Simulation summary

When ScY2N3 in Immm is calculated with DFT-r2SCAN, the ΔE_hull is 59 meV/atom, the E_coh per atom is 6.41 eV atom⁻¹ and the theoretical density is 5.39 g/cm^3.
We ran r²SCAN+U on rhombohedral perovskite lanthanum cobaltate and found that its ΔE_hull is 0.0 meV/atom and its theoretical density is 7.31 g/cm^3. Measurements on it find a density of 7280 kg/m³ (298 K, theoretical density from lattice constants).